{"compound": "Ni6InBi", "space_group": "P4/mmm", "method": "r²SCAN", "mean Bader charge on nickel atoms [e]": -0.14, "mean Bader charge on indium atoms [e]": 0.54, "mean Bader charge on bismuth atoms [e]": 0.33}
{"compound": "Sc6FeS2", "space_group": "P-62m", "method": "r²SCAN", "optical absorption per unit volume of a small spherical particle in water between 400 and 700 nm [μm²/μm³]": 19, "optical absorption per unit volume of a small spherical particle in water between 700 and 1350 nm [μm²/μm³]": 6.0}
{"compound": "YScP2", "space_group": "R-3m", "method": "r²SCAN", "450 nm reflectance [%]": 37, "550 nm reflectance [%]": 38, "633 nm reflectance [%]": 39, "650 nm reflectance [%]": 39}
{"compound": "Sc5Co4In", "space_group": "P4/mmm", "method": "r²SCAN", "unscreened Drude plasma frequency ħω_p [eV]": 3.75, "smallest principal Drude plasma energy ħω_p [eV]": 2.97, "lowest plasmon frequency [eV]": 13.35, "solar absorptance of an opaque sample [%]": 50, "visible transmittance T_vis at a film thickness of 10 nm [%]": 26, "width of the hyperbolic region [eV]": 0.00}
{"compound": "Co2FeF8", "space_group": "Fmm2", "method": "r2SCAN+U", "cell volume per atom [Å^3/atom]": 10.9}
{"compound": "Rb2B12H12", "space_group": "Fm-3", "method": "r2SCAN with spin–orbit coupling", "valence-band spin splitting [meV]": 0.00, "valence-band spin-splitting strength α_v [eV Å]": 0.00, "conduction band spin-splitting energy [meV]": 0.00, "conduction band spin splitting parameter α_c [eV Å]": 0.00}
{"compound": "Y2RuIrGa", "space_group": "Imm2", "method": "r²SCAN", "wavelength at the reflectance minimum [nm]": 520, "R_min at the reflectivity dip [%]": 44}
{"compound": "L12 Cu3Al", "space_group": "Pm-3m", "method": "r²SCAN", "450 nm reflectance [%]": 51, "550 nm reflectance [%]": 33, "633 nm reflectance [%]": 89, "650 nm reflectance [%]": 91}
{"compound": "Sr2N2Cl", "space_group": "C2/c", "method": "HSE", "size of the largest magnetic moment inside any nitrogen atomic sphere [μB]": 0.14}
{"compound": "Ti4Mo2Ge3C3", "space_group": "C2/c", "method": "r²SCAN", "Ti-3d N(E_F) per eV per Ti atom": 0.77, "Mo-4d N(E_F) per eV per Mo atom": 0.76, "Ge-4s N(E_F) per eV per Ge atom": 0.024, "Ge-4p N(E_F) per eV per Ge atom": 0.23, "C-2p N(E_F) per eV per C atom": 0.076}
{"compound": "LaYSc2", "space_group": "Fm-3m", "method": "r²SCAN", "Fermi-level density of states [per eV per atom]": 1.16}
{"compound": "V3W4Mo", "space_group": "P4/mmm", "method": "r²SCAN", "interband ε_2 at 0.5 eV": 41, "interband ε_2 at 0.75 eV": 32, "interband ε_2 at 1 eV": 31, "interband ε_2 at 1.25 eV": 33, "interband ε_2 at 1.5 eV": 30, "interband ε_2 at 2 eV": 25}
{"compound": "Rb3ThNp2S6", "space_group": "C2/m", "method": "r2SCAN+rVV10", "cell volume per atom [Å^3/atom]": 28.3}
{"compound": "La3Se2S", "space_group": "P-3m1", "method": "r2SCAN+rVV10", "electric field gradient (EFG) V_zz at selenium nuclei [×10²¹ V/m²]": 0.25, "(V_xx − V_yy)/V_zz at the Se site": 0.00, "electric field gradient (EFG) V_zz at sulfur nuclei [×10²¹ V/m²]": -0.26, "(V_xx − V_yy)/V_zz at the S site": 0.00, "absolute value of the nuclear quadrupole coupling constant of sulfur [MHz]": 0.441, "S NQR frequency ν_NQR (highest line) [MHz]": 0.221}
{"compound": "MgPd15Cu4", "space_group": "P4/mmm", "method": "r²SCAN", "heat of formation [eV atom⁻¹]": -0.14}
{"compound": "Li2InRhO4", "space_group": "P2/m", "method": "r²SCAN", "m_e* at 8° from the ab-plane normal [m0]": 0.80, "m_e* along b [m0]": 1.2, "electron effective mass at 8° from the a axis [m0]": 1.2}